Calculated properties

Formula	Space group	Functional	Cell volume per atom [Å³ per atom]
YHfGa6	P4/mmm	PBEsol	17.5